- the gas-phase dissociation AlCl3(PH3) → AlCl2(PH3) + Cl: r²SCAN-D4//ωB97X-D3(BJ) (remark: not checked against measurements) BDE at 0 K 5.08 eV
- the gas-phase dissociation SiH3(OAc) → SiH3 + OAc: PBE0-D3(BJ)//ωB97X-D3(BJ) (remark: not checked against measurements) BDE at 0 K 4.56 eV
- cleavage of the Fe(CO)–CO bond in gas-phase Fe(CO)$_{2}$: PBE0-D3(BJ)//ωB97X-D3(BJ) (remark: not checked against measurements; a ground state's spin is unsure) BDE at 0 K 1.44 eV
- gas-phase dissociation GeMe2Cl → GeMe2 + Cl: r²SCAN-D4//ωB97X-D3(BJ) (remark: not checked against measurements; a structure keeps a stray imaginary mode) BDE at 0 K 3.36 eV
- gas-phase dissociation Hf(NHMe)4 → Hf(NHMe)3 + NHMe: r²SCAN-D4//ωB97X-D3(BJ) (remark: not checked against measurements) BDE at 0 K 4.01 eV
- gas-phase dissociation ZrF4(thf) → ZrF4 + THF, thf: tetrahydrofuran: PBE0-D3(BJ)//ωB97X-D3(BJ) (remark: not checked against measurements) BDE at 0 K 0.91 eV
- the gas-phase dissociation AlFBr2 → AlFBr + Br: PBE0-D3(BJ)//ωB97X-D3(BJ) (remark: not checked against measurements) BDE at 0 K 4.13 eV
- gas-phase dissociation MoCp(NO) → Mo(NO) + Cp: PBE0-D3(BJ)//ωB97X-D3(BJ) (remark: not checked against measurements; a ground state's spin is unsure) BDE at 0 K 3.51 eV
- reaction B(NH$_{3}$)(g) → B(g) + NH$_{3}$(g): ωB97M-V//ωB97X-D3(BJ) (remark: not checked against measurements; the neutral has a lower form) BDE at 0 K 0.54 eV
- the gas-phase dissociation BCl(AsH3) → BCl + AsH3: CCSD(T)//ωB97X-D3(BJ) (remark: not checked against measurements; the neutral has a lower form) BDE at 0 K 0.00 eV
- Mo(O)H → MoO + H (gas phase): B2GP-PLYP-D3(BJ)//ωB97X-D3(BJ) (remark: not checked against measurements) BDE at 0 K 2.93 eV
- gas-phase dissociation Ta(NtBu)(NH2)3 → Ta(NtBu)(NH2)2 + NH2: ωB97M-V//ωB97X-D3(BJ) (remark: not checked against measurements) BDE at 0 K 4.43 eV
- the gas-phase dissociation MoMeF → MoMe + F: B2GP-PLYP-D3(BJ)//ωB97X-D3(BJ) (remark: not checked against measurements) BDE at 0 K 5.17 eV
- gas-phase dissociation Hdmap → (CH3)2NCH2CHCH3 + OH, parent molecule: 1-dimethylamino-2-propanol: CCSD(T)//ωB97X-D3(BJ) (remark: not checked against measurements) BDE at 0 K 4.14 eV
- gas-phase dissociation SnH2Me2 → SnHMe2 + H: ωB97M-V//ωB97X-D3(BJ) (remark: not checked against measurements) BDE at 0 K 3.24 eV
- gas-phase fragmentation of CH$_{2}$ClCH$_{2}$Cl into two identical CH$_{2}$Cl units, parent molecule: 1,2-dichloroethane: PBE0-D3(BJ)//ωB97X-D3(BJ) (remark: not checked against measurements) BDE at 0 K 3.53 eV